Computed values

formula; system; method; remark; result
[TaO(OH)3(H2O)2](aq) + HNO2(aq) = [Ta(NO2)(OH)4(H2O)](aq) + H2O; ligand, in any protonation state: nitrite; ωB97M-V/C-PCM//B3LYP-D4 with no outer waters; not checked against measurements, and ωB97M-V/SMD's mean absolute error on binding constants is 8.1 log units; log_10 K (25 °C) 5.5
isolated neutral Kr–Ag atom pair; lowest-energy state found, with respect to the isolated atoms; scalar-relativistic LDA; not checked against measurements; "two-body interaction energy at 0.7 Å separation 830.9 eV; two-body interaction energy at 0.8 Å separation 510.3 eV; two-body interaction energy at 0.9 Å separation 311.5 eV; two-body interaction energy at 1 Å separation 192.0 eV; two-body interaction energy at 1.1 Å separation 120.8 eV; two-body interaction energy at 1.2 Å separation 77.62 eV"